First-principles data

We ran PBEsol+D3(BJ) on ordered In0.5Al0.5As0.75P0.25 (space group #25) (remark: doubtful: it includes the strain energy of another functional's geometry) and found that its total energy with respect to the Fmm2-ordered phase is 0.317 meV atom⁻¹.

When TaTi3Zn2Si2 (space group #63) is calculated with DFT-r2SCAN (remark: doubtful: it includes the strain energy of another functional's geometry), the total energy with respect to the Fmm2-ordered phase is -18.84 meV atom⁻¹.

When TaNb3N4 (space group P-6m2) is calculated with MACE-MPA-0 (machine-learned potential), the total energy with respect to the Fmm2-ordered phase is 0.420 meV atom⁻¹.

We ran TPSS on ordered Ga0.5Al0.5Sb0.25P0.25As0.5 (space group #39) (remark: doubtful: it includes the strain energy of another functional's geometry) and found that its total energy with respect to the Fmm2-ordered phase is 9.797 meV atom⁻¹.

We ran optB88-vdW on Nb2WCrN4 (space group #25) (remark: doubtful: it includes the strain energy of another functional's geometry) and found that its total energy with respect to the Fmm2-ordered phase is 22.98 meV atom⁻¹.

When Na3PS2Se2 (space group #4) is calculated with DFT-PBE (remark: doubtful: it includes the strain energy of another functional's geometry), the total energy with respect to the Fmm2-ordered phase is 5.395 meV atom⁻¹.

We ran DFT-PBE on Li3PS2Se2 (space group #111) (Cmm2 configuration, 57% heteroatomic pairs) (remark: doubtful: the cells may differ in a second way, such as a distortion that only some of them made, so their differences needn't come from the stated change) and found that its total energy with respect to the Fmm2-ordered phase is -19.88 meV atom⁻¹.

We ran DFT-PBEsol on ordered TlGaSe0.5Te1.5 (space group #28) and found that its total energy with respect to the Fmm2-ordered phase is 0.162 meV atom⁻¹.